Calculated properties

Sc2Mg2Au3 (R-3m) / DFT (r2SCAN) / L* value: 80 / CIELAB red-green coordinate a*: 6 / b* coordinate in CIELAB colour space: 2 / C*: 6
ScNi4Au (No. 216) / DFT (r2SCAN) / main component Vzz of the EFG tensor at Sc: 0.00 ×10²¹ V/m² / main component Vzz of the EFG tensor at Ni: 0.36 ×10²¹ V/m² / asymmetry parameter η of the Ni EFG tensor: 0.00 / magnitude of e²qQ/h at the Ni site: 1.42 MHz / frequency of the uppermost Ni NQR line: 0.710 MHz / main component Vzz of the EFG tensor at Au: 0.00 ×10²¹ V/m²
TaPd6Cu5 (Cmmm) / DFT (r2SCAN) / shortest Pd–Cu bond length: 2.62 Å / shortest Ta–Pd bond length: 2.65 Å
Cs2MoBr5Cl (No. 42) / hybrid DFT (HSE06) / computed band gap: 1.32 eV